First-principles data

Q: What does DFT-PBEsol give for lithium vanadium oxide (LiVO$_{2}$) [R$\bar{3}$m, No. 166] (-2% axial strain in the [0001] direction) (remark: without LO-TO splitting)?
A: The highest Γ-point phonon frequency is 621 cm^-1.

Q: What does PET-MAD-S 1.6 (machine-learned potential) give for BeNi [Pm-3m] (+0.8% biaxial strain in the (001) plane) (remark: without LO-TO splitting)?
A: The highest Γ-point phonon frequency is 490 cm^-1.